| crystal | symmetry | system | method | remark | result |
|---|---|---|---|---|---|
| BiSbTe3 | - | two-dimensional crystal, +2% uniaxial strain along the shortest lattice vector | PET-OMat-S (machine-learned potential) | - | E(ε) − E(0) 1.849 meV/atom; 2D uniaxial stress σ (positive in tension) 0.870 N/m |
| NbCr6Mo | P4/mmm | - | DFT (PBEsol) | - | N(E) within ~0.2 eV of EF 0.553 states/eV per atom |
| CdZrN2 | I41/amd | +1% uniaxial strain along [001] | r2SCAN meta-GGA | - | atomic volume 13 A^3/atom |
| Zr3Co4Ge4 | Immm | - | PET-OMat-S (machine-learned potential) | without LO-TO splitting | highest Γ-point phonon frequency 294 cm⁻¹ |
| Zr2CoGe | P21/m | +1% equibiaxial strain in (010) | DFT (PBEsol) | - | computed band gap 0.0 eV |
| Mg3Pt2In2 | R-3m | using the Mg3Ni2In2 cell parameters | r2SCAN meta-GGA | - | N(E) within ~0.2 eV of EF 0.262 states/eV per atom; arithmetic mean of the Voigt and Reuss shear moduli 37.44 GPa; E_Hill 103.0 GPa; elastic stiffness constant C11 237.3 GPa; elastic stiffness constant C12 182.0 GPa; elastic stiffness constant C13 68.37 GPa |
| Ta3Os | Pm-3n | under uniaxial strain of -0.75% in the [110] direction | HSE06 hybrid DFT | - | N(E) within ~0.2 eV of EF 0.450 states/eV per atom |
| Hf3S2Se2Te2 | P3m1 | applied [1-100]–[0001] shear of +3.6% | rev-vdW-DF2 | - | N(E) within ~0.2 eV of EF 0.242 states/eV per atom; E(ε) − E(0) 1.049 meV/atom; τ 0.344 GPa |
| Ti6Nb3FeRu2 | Cmmm | -4.5% uniaxial strain along [100] | MACE-MPA-0 (machine-learned potential) | - | E(ε) − E(0) 9.127 meV/atom; applied uniaxial stress (σ > 0 for tension) -3.899 GPa |
| CoCu6 | R-3 | - | DFT (PBEsol) | - | N(E) within ~0.2 eV of EF 0.728 states/eV per atom; spin polarisation of the electronic states near the Fermi level -53.57 %; arithmetic mean of the Voigt and Reuss shear moduli 65.35 GPa; E_Hill 174.2 GPa; elastic stiffness constant C11 286.9 GPa; elastic stiffness constant C12 128.8 GPa |
| C16H12Te2 | P21 | - | HSE06+D3 | - | mean Te-site bond distance (CN = 2) 2.074 Å |
| Hf7AlN2 | Fm-3m | - | DFT-LDA | - | Poisson's ratio νH in the Hill approximation 0.298; polycrystalline longitudinal sound velocity 4.695 km/s; transverse elastic wave velocity in the polycrystal 2.519 km/s; θD from the mean sound velocity 327.1 K |
| Au4Ge | I4/m | using the Au4Sn cell parameters | AM05 | - | N(E) within ~0.2 eV of EF 0.366 states/eV per atom |
| TaMnNiRh | I-4m2 | using the TaMnIrRh cell parameters | TM | - | N(E) within ~0.4 eV of EF 0.829 states/eV per atom; largest single-site spin moment (m_max) 3.194 μ_B |
| VWS3Se | P3m1 | at 2 GPa | DFT-LDA | - | net magnetization 0.1 μB/atom |
| manganese sulfide | P63mc | using the MgS cell parameters | SCAN | - | net magnetization 2.5 μB/atom |